First-principles data

Formula; Space group; Case; Functional; Strain energy Es [meV/atom]; Mean in-plane stress (negative in compression) [GPa]
InS; Pnnm; -4.5% (010) biaxial strain, out-of-plane dimension fixed; DFT (PBEsol); 24.76; -4.295
InB₃N₄; P4̄3m; +1% equibiaxial strain in (111); DFT (PBEsol); 2.502; 5.348